First-principles data

| compound | space group | system | functional | remark | result |
|---|---|---|---|---|---|
| WMoS3Se | P3m1 | - | MACE-MPA-0 (machine-learned potential) | doubtful: it includes the strain energy of another functional's geometry | E_form -0.76 eV/atom |
| InGaP2 | P3m1 | ε = +1.6% along [0001], all other strain components zero | PET-OMat-S+D3(BJ) (machine-learned potential) | - | strain energy per atom 2.790 meV per atom; tension-positive uniaxial stress 2.380 GPa |
| Nb4AsP3 | C2 | uniaxial strain ε = +1.2% along [010] | PBE | - | distance from P to its farthest first-shell neighbor 2.581 Å; mean lateral strain ε_lat -0.310 % |
| VCr2AlO6 | R3 | - | MACE-MPA-0 (machine-learned potential) | not the ground state | cell volume per atom 10.0 A^3/atom |